r2SCAN on r2SCAN+rVV10 geometries predicts that an S atom (bonded to C and S; one of 2 alike) of gaseous dimethyl disulfide (Me2S2) (isolated gas-phase molecule) has a ground-state QTAIM charge of S of -0.02 e and a Bader charge of S with the core hole (hole charge included) of 0.02 e.
r2SCAN meta-GGA predicts that interstitial sulfur diffusion in copper dialuminide (CuAl2) (I4/mcm, tetragonal) (at the energy maximum along the 3D migration pathway, 4 Al and 2 Cu around S, host Al pushed off regular sites) has a net Bader charge of sulfur of -1.57 e and a S Bader volume of 19.5 Å³.
r2SCAN on r2SCAN+rVV10 geometries predicts that a surface S atom (bonded to 4 Zn; 3.8 Å below the surface's top heavy atom) of zinc-blende ZnS(110), with one H2S for each top Zn, a third of them split into SH and H (remark: the surface is metastable, as it has a lower form) has a ground-state QTAIM charge of S of -0.95 e and a Bader charge of S with the core hole (hole charge included) of -0.61 e.
r2SCAN meta-GGA predicts that the sulfur vacancy paired with sulfur-site nitrogen in 2H-tungsten disulfide (2H polytype, at the measured lattice, charge +1, atom: S with 3 W at 2.37 to 2.42 Å, 3.3 Å from the defect) has a S Bader charge q (ground state) of -0.66 e and a shift in the QTAIM atomic charge of S from its value in the defect-free crystal of 0.03 e.
r2SCAN meta-GGA predicts that substitutional S on the Si site at a stacking fault on the (001) plane in titanium disilicide (TiSi2) (Fddd, orthorhombic) (shift vector 1/4[110], axes chosen so that b is shortest, a intermediate and c longest) has a Bader charge of S at the site nearest the fault plane of -1.15 e, a d_min(S–X) at the site nearest the fault plane, X = any neighboring atom of 2.487 Å, a Bader charge of S far from the fault of -1.15 e, a shortest interatomic distance to S at a site far from the fault of 2.473 Å and a defect relaxation volume away from the fault, in the bulk-like region of -0.9 Å³.
r2SCAN on r2SCAN+rVV10 geometries predicts that an S atom (in C2H5S; bonded to C, and to Si of the surface; accepting an H bond from O) of the adsorbed product of the step OH* + EtSH → SEt* + H2O on SiO2(101) (α-cristobalite, single SiOH: 4.9 nm⁻²) (surface coverage 0.61 nm⁻²) (remark: the product may have lower forms) has a ground-state QTAIM charge of S of -0.79 e, a Bader charge of S with the core hole (hole charge included) of -0.43 e and an adsorbate Bader electron gain in the core-hole state (overstates charge transfer) of 0.23.
r2SCAN on r2SCAN+rVV10 geometries gives an S atom (bonded to 2 Si of the surface) of adsorbed atomic S on Si(100)-(2×1):Cl with Cl–Si–Si–Cl dimers (surface coverage 0.85 nm⁻²) (remark: a bond of the surface opens) a ground-state QTAIM charge of S of -1.27 e, a Bader charge of S with the core hole (hole charge included) of -0.78 e and an adsorbate Bader electron gain in the core-hole state (overstates charge transfer) of 0.51.
r2SCAN meta-GGA gives S on Ta's site at the top of the slip by 1/2[1-11] on (110) in Ta (Im-3m) a Bader charge of S at the site nearest the fault plane of -1.38 e, a d_min(S–X) at the site nearest the fault plane, X = any neighboring atom of 2.521 Å, a Bader charge of S far from the fault of -1.30 e, a shortest interatomic distance to S at a site far from the fault of 2.507 Å and a defect relaxation volume away from the fault, in the bulk-like region of -2.2 Å³.